## SbSeF (P3m1), vacant fluorine site, under the most favorable growth conditions for the defect
r2SCAN+rVV10 with HSE06 band edges results
remark: The perfect crystal gains by a distortion that a defect or a carrier set off in another calculation, so it is probably unstable at 0 K, and these numbers are for the undistorted form
ΔE$_f$(q = +1) with the Fermi energy at the VBM: -1.11 eV
ΔE$_f$(q = 0) with the Fermi energy at the VBM: 0.09 eV
ΔE$_f$(q = -1) with the Fermi energy at the VBM: 1.56 eV

## (001) Rh$_2$MnZr surface (P4/mmm), half a plane of ZrMn termination above 2 Rh
DFT-r2SCAN results
vacuum work function: 3.06 eV

## Ag2CdSnSeS3 (Cm), Li on Cd's site
DFT-HSE06 results
(0/-) level relative to the valence band maximum: 0.06 eV
(0/-) level's depth below the conduction band minimum: 1.06 eV

## (111) mercury(II) fluoride surface (Fm-3m), F termination above Hg
DFT-r2SCAN results
shift of the outer F atoms toward the vacuum, relative to the slab midplane: 0.18 Å

## Re$_6$Se$_7$I$_4$ (R3c), fluorine substituting for iodine, 18b site (0.07, 0.4, 0.95), in equilibrium with the compound's decomposition products
r2SCAN+rVV10 with HSE06 band edges results
ΔE$_f$(q = 0) with the Fermi energy at the VBM: 0.68 eV
ΔE$_f$(q = -1) with the Fermi energy at the VBM: 2.85 eV
ΔE$_f$(q = -2) with the Fermi energy at the VBM: 5.91 eV

## (201) SVPO surface (C2/m), 2 Ag termination above O
DFT-r2SCAN results
shift of the outer Ag atoms toward the vacuum, relative to the slab midplane: -0.48 Å

## ordered Sb$_2$Se$_{1.5}$S$_{1.5}$ (Pmc2$_1$), fluorine substituting for selenium, Wyck. 2a, frac. coords. 0 0.05 0.69, most defect-favoring growth limit
r2SCAN+rVV10 with HSE06 band edges results
formation energy (E$_F$ = E$_g$/2): 0.40 eV

## monoclinic sulphur hexafluoride, vacant fluorine site, on the 4i (0.07, 0, 0.29) site
r2SCAN+rVV10 with HSE06 band edges results
(+/0) level relative to the valence band maximum: 3.19 eV
(+/0) level's depth below the conduction band minimum: 6.00 eV
(0/-) level relative to the valence band maximum: 6.62 eV
(0/-) level's depth below the conduction band minimum: 2.57 eV

## Ni3Sn4 (C2/m), dilute Co solute
DFT-r2SCAN results
remark: it replaces Ni; with a chemical potential of -0.42 eV for the replaced atom
enthalpy of dissolution of the solute from its elemental form: 0.24 eV

## Ni0.25Mn0.75TiO3 (R-3), random alloy
r2SCAN+U results
ΔH$_{mix}$: 4.4 meV per atom
interaction parameter Ω: 0.117 eV per shared site
theoretical density: 4.71 g/cc
volume expansion relative to Vegard's rule: 0.0 %

## 2H-copper scandium oxide (P6$_3$/mmc), vacant scandium site, under the most favorable growth conditions for the defect
r2SCAN with HSE06 band edges results
remark: further charges may be stable
ΔE$_f$(q = -2) with the Fermi energy at the VBM: 5.79 eV
ΔE$_f$(q = -3) with the Fermi energy at the VBM: 6.82 eV

## fergusonite yttrium orthoniobate, oxygen self-interstitial
r2SCAN with HSE06 band edges results
(2+/+) level relative to the valence band maximum: 0.57 eV
(2+/+) level's depth below the conduction band minimum: 4.67 eV
(+/0) level relative to the valence band maximum: 0.90 eV
(+/0) level's depth below the conduction band minimum: 4.34 eV
(0/2-) level relative to the valence band maximum: 2.72 eV
(0/2-) level's depth below the conduction band minimum: 2.52 eV

## (101) Pd$_2$CaP$_2$ surface (I4/mmm), half a plane of Ca termination above Pd
DFT-r2SCAN results
surface energy per unit area: 1.02 J/m2

## Mo2N (I41/amd), dilute Ga solute
DFT-r2SCAN results
remark: it replaces Mo; with a chemical potential of 0.0 eV for the replaced atom
enthalpy of dissolution of the solute from its elemental form: 0.76 eV

## (001) In$_3$RhBa surface (Cmmm), Ba$_2$Rh$_2$In termination above 5 In
DFT-r2SCAN results
vacuum work function: 2.64 eV

## MgPbGe$_2$Cl$_8$ (P-1)
r2SCAN+rVV10 results
energy cost of exfoliation per unit area (ΔE$_{exf}$): 17.1 meV/Å^2
exfoliation energy: 67 meV per atom
interlayer binding energy without relaxation of the isolated layer: 21.1 meV/Å^2
depth of the monolayer valence band maximum below the vacuum level: 6.91 eV